Computed values

Within MACE-MPA-0 (machine-learned potential), Pt3PdBi7Sb [R3, #146] is found to have a bulk modulus of 80 GPa.

Within GGA-PBE, Ga2Al2SbAs3 [Pm] is found to have a bulk modulus of 59 GPa.

SiSn [Fm-3m] was studied in GGA-PBEsol, where its bulk modulus equals 76 GPa.

BaSrZrSnO6 [Pmmm, #47] was studied in rigid-ion Morse (force field), where its bulk modulus equals 166 GPa.

Within PET-MAD-S 1.6 (machine-learned potential), Ta2VSi6 [C222, #21] is found to have a bulk modulus of 169 GPa.

rubidium cadmium bromide [Pm-3m, #221] was studied in PET-OMat-S (machine-learned potential), where its bulk modulus equals 25 GPa.

Within PBEsol+D3(BJ), ordered CaTe0.75Se0.25 [Pm-3m, #221] is found to have a bulk modulus of 49 GPa.

Within LDA, Li2ScTa [Pmm2, #25] is found to have a bulk modulus of 60 GPa.

Within MACE-MPA-0+D3(BJ) (machine-learned potential), Ga3Te2Se [Cm] is found to have a bulk modulus of 25 GPa.

SnGeSi4O12 [C2, #5] was studied in MACE-MPA-0 (machine-learned potential), where its bulk modulus equals 34 GPa.

Within PBE+D3, ordered Ba0.25Sr0.75S [Pm-3m, #221] (remark: doubtful) is found to have a bulk modulus of 51 GPa.

In3Al2PAs4 [R3m] was studied in GGA-PBE, where its bulk modulus equals 57 GPa.

La4As3N [Pm-3m, #221] was studied in MACE-MPA-0 (machine-learned potential), where its bulk modulus equals 68 GPa.

aluminum niobate [Pbcn, #60] was studied in MACE-MPA-0 (machine-learned potential), where its bulk modulus equals 208 GPa.

Within SevenNet-0 (machine-learned potential), ordered In0.6Al0.4As0.4P0.6 [Cm, #8] is found to have a bulk modulus of 61 GPa.

AuCuSn2 [Imm2, #44] was studied in MACE-MPA-0 (machine-learned potential), where its bulk modulus equals 71 GPa.

Within rigid-ion Morse (force field), MgZn5O6 [P31m] is found to have a bulk modulus of 145 GPa.

ordered Sn0.5Ge0.5Al0.5In0.5O3 [R3, #146] was studied in SevenNet-0 (machine-learned potential), where its bulk modulus equals 127 GPa.

ordered Sn0.375Si0.625 [Pm, #6] was studied in GGA-PBE, where its bulk modulus equals 59 GPa.

Ru4Cu3Ag [R-3m] was studied in PET-OMAD-S (machine-learned potential), where its bulk modulus equals 228 GPa.

Within PET-OMat-S (machine-learned potential), FeCoPtNi [Cm, #8] is found to have a bulk modulus of 155 GPa.

Within GGA-PBEsol, NaScHgCd [P4mm] is found to have a bulk modulus of 38 GPa.

Within rVV10, SnSb2Se2Te2 [R3m, #160] is found to have a bulk modulus of 36 GPa.

Within r2SCAN+rVV10, aluminum nitride [P-6m2, #187] is found to have a bulk modulus of 108 GPa. Measurements on AlN (P63mc) find a bulk modulus of 200 GPa.

Within PET-OMAD-S (machine-learned potential), Ti3Nb2N5 [I4/mmm, #139] is found to have a bulk modulus of 280 GPa.

Within rev-vdW-DF2, GeBiSbTe4 [R3m, #160] is found to have a bulk modulus of 34 GPa.

Within GGA-PBE, Cd2In3GaO8 [R-3m] is found to have a bulk modulus of 130 GPa.

ZnNi3TiSiO8 [R3m, #160] was studied in rigid-ion Morse (force field), where its bulk modulus equals 178 GPa.

ordered Mg0.5Cd0.5O [P4/mmm, #123] was studied in PBE+D3, where its bulk modulus equals 133 GPa.

Hf3C2N [C2/m, #12] was studied in PET-MAD-S 1.6 (machine-learned potential), where its bulk modulus equals 223 GPa.

Ru3RhCo2Al6 [P2/m, #10] was studied in MACE-MPA-0 (machine-learned potential), where its bulk modulus equals 188 GPa.

RuNiGeSi [P21] was studied in PET-OMat-S (machine-learned potential), where its bulk modulus equals 176 GPa.